Simulation summary

- gas-phase dissociation Sb(iPr)Cl2⁻ → SbCl2 + iPr⁻: ωB97M-V//ωB97X-D3(BJ) (remark: not checked against measurements) D(0 K) 4.15 eV
- gas-phase dissociation TiCpH⁺ → TiCp⁺ + H: ωB97M-V//ωB97X-D3(BJ) (remark: not checked against measurements) D(0 K) 2.05 eV
- gas-phase dissociation Ir(hfac)(C2H4)2⁻ → Ir(hfac)(C2H4)⁻ + C2H4, hfac: hexafluoroacetylacetonato: ωB97M-V//ωB97X-D3(BJ) (remark: not checked against measurements) D(0 K) 2.23 eV
- the gas-phase dissociation Ru(PhEt)(dmbd)⁺ → Ru(dmbd)⁺ + PhEt, PhEt: ethylbenzene, dmbd: 2,3-dimethylbutadiene: ωB97M-V//ωB97X-D3(BJ) (remark: not checked against measurements) D(0 K) 3.15 eV
- the gas-phase dissociation TaF2Cl2⁺ → TaF2Cl + Cl⁺: ωB97M-V//ωB97X-D3(BJ) (remark: not checked against measurements) D(0 K) 9.71 eV
- gas-phase dissociation SbCl3(NH3)⁻ (in loosely held pieces) → SbCl2(NH3)⁻ (as loosely held pieces) + Cl: ωB97M-V//ωB97X-D3(BJ) (remark: not checked against measurements; a ground state's spin is unsure) D(0 K) 3.26 eV
- gas-phase fragmentation [FeI(CO)$_4$]⁺ → [FeI(CO)$_3$]⁺ + CO: ωB97M-V//ωB97X-D3(BJ) (remark: not checked against measurements; far from the other functionals; a ground state's spin is unsure) D(0 K) 0.60 eV
- formation of the Cl⁺ fragment ion from gaseous FeCl(CO)$_3$⁺ by neutral loss of Fe(CO)$_3$: ωB97M-V//ωB97X-D3(BJ) (remark: not checked against measurements; far from the other functionals) D(0 K) 9.24 eV
- the gas-phase dissociation MoCpMe⁻ → MoMe + Cp⁻: ωB97M-V//ωB97X-D3(BJ) (remark: not checked against measurements) D(0 K) 2.07 eV
- loss of neutral CO from Ni(CO)$_2$(N$_2$)⁻ to form Ni(CO)(N$_2$)⁻ in the gas phase: ωB97M-V//ωB97X-D3(BJ) (remark: not checked against measurements; the double hybrid and the other functionals disagree) D(0 K) 1.49 eV
- the gas-phase dissociation PPhCl2⁻ → PPhCl + Cl⁻: ωB97M-V//ωB97X-D3(BJ) (remark: not checked against measurements) D(0 K) 0.79 eV
- gas-phase dissociation SiH(OEt)⁻ → SiH⁻ + OEt: ωB97M-V//ωB97X-D3(BJ) (remark: not checked against measurements; a structure keeps a stray imaginary mode) D(0 K) 3.78 eV
- the gas-phase dissociation GeCl2(CO)⁺ → GeCl(CO)⁺ + Cl: ωB97M-V//ωB97X-D3(BJ) (remark: not checked against measurements) D(0 K) 1.45 eV
- gas-phase dissociation HfMeF3⁻ → HfF3 + CH3⁻: ωB97M-V//ωB97X-D3(BJ) (remark: not checked against measurements) D(0 K) 3.52 eV
- gas-phase dissociation GeCl3(NEtMe)⁻ → GeCl2(NEtMe) + Cl⁻: ωB97M-V//ωB97X-D3(BJ) (remark: not checked against measurements) D(0 K) 1.59 eV
- the gas-phase dissociation Ir(allyl)(CO)2⁺ → Ir(CO)2 + allyl⁺: ωB97M-V//ωB97X-D3(BJ) (remark: not checked against measurements) D(0 K) 3.53 eV
- dissociation of gas-phase HfF(OH)$_2$⁺ into Hf(OH)$_2$⁺ and F: ωB97M-V//ωB97X-D3(BJ) (remark: not checked against measurements) D(0 K) 6.36 eV
- the gas-phase dissociation MgCl(NCO)⁻ → MgCl + NCO⁻: ωB97M-V//ωB97X-D3(BJ) (remark: not checked against measurements) D(0 K) 2.31 eV
- gas-phase dissociation GaMePh⁺ → GaPh + CH3⁺: ωB97M-V//ωB97X-D3(BJ) (remark: not checked against measurements) D(0 K) 5.30 eV
- gas-phase dissociation Ru(PhEt)⁻ → Ru⁻ + PhEt, PhEt: ethylbenzene: ωB97M-V//ωB97X-D3(BJ) (remark: not checked against measurements; an atom's spin-orbit lowering may be too small) D(0 K) 1.27 eV
- loss of O⁻ from gaseous HOCO⁻ to give C(OH), parent molecule: hydroxyformyl radical: ωB97M-V//ωB97X-D3(BJ) (remark: not checked against measurements) D(0 K) 6.61 eV
- gas-phase dissociation InMe2F⁻ → InMe2 + F⁻: ωB97M-V//ωB97X-D3(BJ) (remark: not checked against measurements) D(0 K) 2.52 eV
- gas-phase dissociation Mo(NtBu)H⁺ → MoH⁺ + NtBu: ωB97M-V//ωB97X-D3(BJ) (remark: not checked against measurements; unsure, as CCSD(T) disagrees) D(0 K) 4.95 eV
- gas-phase dissociation B(OMe)⁺ → B⁺ + OCH3: ωB97M-V//ωB97X-D3(BJ) (remark: not checked against measurements) D(0 K) 5.50 eV
- formation of the Br⁺ fragment ion from gaseous SeHBr⁺ by neutral loss of SeH: ωB97M-V//ωB97X-D3(BJ) (remark: not checked against measurements) D(0 K) 4.45 eV
- the gas-phase dissociation NHiPr⁻ → iPr + NH⁻, parent molecule: isopropylaminyl radical: ωB97M-V//ωB97X-D3(BJ) (remark: not checked against measurements) D(0 K) 3.70 eV
- gas-phase dissociation ZrCl2(NEtMe)⁺ (rearranged) → ZrCl2 + NEtMe⁺ (rearranged): ωB97M-V//ωB97X-D3(BJ) (remark: not checked against measurements) D(0 K) 2.68 eV
- gas-phase fragmentation [Y(OH)$_3$]⁺ → [Y(OH)$_2$]⁺ + OH: ωB97M-V//ωB97X-D3(BJ) (remark: not checked against measurements) D(0 K) 1.23 eV
- gas-phase dissociation HfCp2H2⁺ (rearranged) → HfCpH2 + Cp⁺: ωB97M-V//ωB97X-D3(BJ) (remark: not checked against measurements) D(0 K) 6.36 eV
- gas-phase dissociation ZrCl3(OMe)⁻ → ZrCl3 + OCH3⁻: ωB97M-V//ωB97X-D3(BJ) (remark: not checked against measurements) D(0 K) 4.52 eV
- dissociation of gas-phase SiF$_2$ClBr⁺ into SiF$_2$Br⁺ and Cl: ωB97M-V//ωB97X-D3(BJ) (remark: not checked against measurements) D(0 K) 1.96 eV
- gas-phase dissociation Ge(O)Me2⁻ → GeMe2⁻ + O: ωB97M-V//ωB97X-D3(BJ) (remark: not checked against measurements) D(0 K) 4.86 eV